First-principles data

formula, case, theory, remark, calculated mean energy of the third-lowest Sb p level in the gap (above the valence band edge) [eV], calculated bottom of the third-lowest Sb p level in the gap (above the valence band edge) [eV], calculated top of the third-lowest Sb p level in the gap (above the valence band edge) [eV], filling of the third-lowest Sb p level in the gap [%], share on Sb of the third-lowest Sb p level in the gap [%]
GaN (P63mc) with Sb on 6.25% of the N sites (2.7×10²¹ cm⁻³), "periodic array of neutral dopants, at the undoped r2SCAN lattice, no spin-orbit coupling", HSE06 on r²SCAN geometries, not checked against measurements; the valence band edge is ill-defined, 1.83, 1.82, 1.84, 100, 44